HCO adsorbed on CO-precovered Ru(0001) with 9.8 CO per nm², simulation cell of 1.02 nm² in the surface plane / optB88-vdW//rev-vdW-DF2 (remark: the same calculation in rev-vdW-DF2 missed its lab check on clean surfaces) / formation energy (against CH4(g), H2O(g) and H2(g)): 1.29 eV
BH₂ on Cl-precovered Mo(110) (8.9 Cl/nm²), simulation cell of 1.12 nm² in the surface plane / optB88-vdW//rev-vdW-DF2 (remark: the same calculation in rev-vdW-DF2 missed its lab check on clean surfaces; the layer rearranges into a higher form than its reference, and a lower one may exist) / formation energy (against BH3(g) and H2(g)): -1.01 eV / change in adsorption energy from the clean surface (positive if weaker): 1.30 eV
N_O in a-InGaZnO₄, O site originally coordinated by two Ga (1.84, 1.88 Å) and one Zn (2.03 Å), Fermi level at the CBM, referenced to ½N₂ and ½O₂ / HISS (remark: a learned potential made the glass; not checked against measurements, and a related check on crystals missed; a single hole may be bound too weakly; one site in one model) / formation energy (charge 0): 4.90 eV